Calculated properties

compound  symmetry  method  V/N [Å³ per atom]
ordered Cs1.5Na0.5PtTe3  No. 12  r2SCAN+rVV10  33.9